Calculated properties

formula & symmetry & system & method & remark & result \\
\hline
amorphous In-Ga-Zn-O (In:Ga:Zn = 1:3:6) & - & O atom (bonded to 2 Ga and 2 Zn; 3.23 Å from the defect) at interstitial H (charge +1; as a hydroxyl; nearest metals Zn at 2.4 Å, Zn at 2.5 Å, Zn at 2.7 Å, Ga at 2.9 Å and In at 2.9 Å) & r²SCAN & not checked against measurements; a learned potential made the glass; without the cell's charged background, about 0.2 eV higher per unit of positive charge; with the core hole its sign may differ & initial-state O 1s binding energy relative to the average for oxygen in the defect-free film 0.58 eV; defect-induced initial-state shift in the O 1s binding energy of the same atom 0.01 eV \\
silicon-doped HfO₂ in the polar Pca2_1 phase, Si on 6.25% of cation sites & - & (001) thin film, in-plane biaxial strain +1%, one Hf₃₀Si₂O₆₄ quasirandom supercell, homogeneous ferroelectric switching with the path passing through the tetragonal polymorph & HSE06 on r²SCAN+rVV10 geometries & the polar phase is strongly distorted; the tetragonal structure is distorted & theoretical band gap (at the transition state) 6.11 eV \\
amorphous HfO₂ surface bearing 6.7 OH groups per nm² & - & reaction O-H* + Hf(NMe2)4 → O-Hf(NMe2)3* + HNMe2 (Hf(NMe2)4 = tetrakis(dimethylamido)hafnium) at a full inhibitor layer of 3-hexyne (bound by hexyne + H* → C6H11*; 2.5 per nm²), 1.19 nm² periodic slab model & rev-vdW-DF2//r²SCAN+rVV10 & not checked against measurements; a surface atom is drawn up, over an unknown barrier; an unconfirmed saddle; one patch of a glass that a learned potential made; the top may be a constrained point on the way into the layer & ΔE‡ relative to the separated reactants 1.02 eV; activation energy from the adsorbed state 1.69 eV; ΔETS = ETS(with inhibitor) − ETS(without inhibitor), best site on each surface 2.68 eV \\
the aqueous equilibrium [SiO2(OH)2]²⁻ + C6H8O7 ⇌ [Si(C6H5O7)(OH)3]²⁻ + H2O & - & ligand, in any protonation state: citrate & ωB97M-V/C-PCM//B3LYP-D4 with no outer waters & not checked against measurements, and ωB97M-V/SMD's mean absolute error on binding constants is 8.1 log units & logarithm of the equilibrium constant (log_10 K) at 25 °C 34.7 \\
In-Ga-O in the amorphous phase (In:Ga at. ratio 3:1) & - & O atom (neighbours Ga at 1.83 Å (which has 4 O), In at 2.12 Å (5 O), In at 2.14 Å (6 O); 3.62 Å from the defect) at an O vacancy (charge 0; the missing O was bonded to 2 In and 1 Ga; nearest metals Ga at 1.6 Å, In at 2.0 Å, In at 2.6 Å, In at 2.9 Å and In at 3.7 Å), broadening width 1 eV, energies corrected to reproduce the experimental peak in ZnO & r²SCAN with half a core hole & not checked against measurements; a learned potential made the glass & O K-edge absorption intensity at the top of peak 1 of 2 (as a cross section) 1.21 Mb; oxygen K-edge photoabsorption cross section at peak 2 of 2 0.99 Mb \\
tungsten disulphide & - & primary knock-on sulfur atom, 2H polytype, bonded to 3 W, 150-atom cell at 0 K, at r2SCAN+rVV10's lattice, kicked about 3° off the line of one of its bonds, towards that neighbour, 3° from pointing at a bonded neighbour, 47° from the c axis, on a line that passes 0.1 Å from the W atom 2.4 Å ahead, one trajectory after a recoil of 17.2 eV & r²SCAN molecular dynamics & - & distance between the recoiling atom and its original site 39.31 fs into the recoil 0.91 Å; distance between the recoiling atom and its original site 58.34 fs into the recoil 1.90 Å; distance between the recoiling atom and its original site 87.39 fs into the recoil 2.75 Å; distance between the recoiling atom and its original site 135.16 fs into the recoil 3.31 Å; distance between the recoiling atom and its original site 201.01 fs into the recoil 4.70 Å; distance between the recoiling atom and its original site 296.56 fs into the recoil 4.83 Å \\
beta-Si3N4 & P63/m & O on N's site, on the N site with 3 Si neighbours at a mean 1.73 Å, net spin 0 μB at charge +1 and 1 μB at charge 0 & HSE06 & one charge is never the lowest (negative U); such values missed their lab check & relaxation energy in charge state +1, from the equilibrium geometry of charge state 0 2.75 eV \\
indium gallium zinc oxide & No. 10 & lithium incorporated on the zinc sublattice, ordered cations, ground-state configuration in each charge state & HSE06 & not checked against measurements & hydrostatic strain-induced shift in formation energy for charge state q = -1 at ΔV/V = -1.5%, with EF at the valence band maximum -64 meV; hydrostatic strain-induced shift in formation energy for charge state q = -1 at ΔV/V = +1.5%, with EF at the valence band maximum 52 meV; change in defect formation energy at -2% biaxial strain in the (001) plane for charge state -1, with the Fermi level at the VBM 96 meV; change in defect formation energy at +2% biaxial strain in the (001) plane for charge state -1, with the Fermi level at the VBM -120 meV; ΔEf (q = -1, EF = E_VBM) at -1% strain under uniaxial stress along [100] 11 meV; ΔEf (q = -1, EF = E_VBM) at +1% strain under uniaxial stress along [100] -13 meV \\
aluminium oxide & - & primary knock-on aluminum atom, corundum phase, 190 atoms, 0 K, recoil atom 6-fold coordinated by O, initial velocity at ≈3° to [0001] and 46° to the vector toward a coordinating atom, along a line passing 0.1 Å from the Al atom 2.6 Å in front & r²SCAN molecular dynamics & - & maximum excursion d_max of the primary knock-on atom (PKA) following a recoil of 27.1 eV 1.35 Å; maximum excursion d_max of the primary knock-on atom (PKA) following a recoil of 29.7 eV 1.41 Å; maximum excursion d_max of the primary knock-on atom (PKA) following a recoil of 35.7 eV 1.53 Å; maximum excursion d_max of the primary knock-on atom (PKA) following a recoil of 42.8 eV 1.66 Å; maximum excursion d_max of the primary knock-on atom (PKA) following a recoil of 46.9 eV 2.13 Å; maximum excursion d_max of the primary knock-on atom (PKA) following a recoil of 51.4 eV 2.38 Å \\
gas-phase dissociative electron attachment e⁻ + SbEtCl2 → SbEtCl + Cl⁻ & - & - & CCSD(T)//ωB97X-D3(BJ) & not checked against measurements & thermodynamic threshold (T = 0 K) -0.07 eV \\
reaction CH₃CH₂OH* + O* → CH₃CH₂O* + OH* on the W(110) surface & - & - & harmonic transition-state theory on RPBE//rev-vdW-DF2 & - & log₁₀(k_−1/s⁻¹), reverse step, per site with θ = 1 for each reacting adsorbate, T = 300 °C 10.0 \\
gaseous TaH2F3 & - & name: trifluorodihydridotantalum & ωB97X-D3(BJ) & - & widest F–Ta–H angle 120 deg; bond angle ∠(H–Ta–H) 121 deg \\
Ga-Zn-O in the amorphous phase (Ga:Zn at. ratio 1:2) & - & Ga atom (neighbours O at 1.82, 1.83 and 1.87 Å; nearest metal Zn at 2.84 Å; 1.81 Å from the defect) with the most spin in its sphere at an O vacancy (charge +1; the missing O was bonded to 2 Ga and 2 Zn; nearest metals Zn at 1.7 Å, Ga at 1.8 Å, Ga at 2.2 Å, Zn at 2.9 Å and Ga at 3.6 Å) & HSE06 on r²SCAN geometries & a learned potential made the glass; this form is never the stable one in HSE06 & integrated s spin density within the atom's PAW sphere 0.059 electrons; p component of the local spin magnetization in the PAW sphere 0.085 electrons; atomic d spin population ρd within the PAW radius 0.018 electrons \\
the reaction Al(CH3)2Cl2* → Al(CH3)2Cl* + Cl* on Al/Rh-terminated RhAl(110) & - & - & harmonic transition-state theory on optB88-vdW//rev-vdW-DF2 & the same calculation in rev-vdW-DF2 missed its lab check on barriers; no saddle was found on the path & log₁₀ of the forward rate constant kf (s⁻¹) at 200 °C 8.4; log₁₀ of the forward rate constant kf (s⁻¹) at 300 °C 9.1; log₁₀ of the forward rate constant kf (s⁻¹) at 400 °C 9.5; log₁₀(k_−1/s⁻¹), reverse step, per site with θ = 1 for each reacting adsorbate, T = 300 °C 7.6 \\
amorphous In-Ga-Zn oxide (In:Ga:Zn = 2:1:1) & - & O atom (bonded to 1 In and 2 Ga at 1.82 to 2.19 Å), defect-free, quenched sample 4 & r²SCAN & such values missed their lab check; a learned potential made the glass & ¹⁷O C_Q 4.17 MHz; electric-field-gradient (EFG) asymmetry η 0.56 \\
gaseous ReI5 & - & name: rhenium pentaiodide & PBE0-D3(BJ)//ωB97X-D3(BJ) & the singlet is spin-contaminated, so the true gap is probably about twice this & E(singlet) − E(triplet) 0.28 eV \\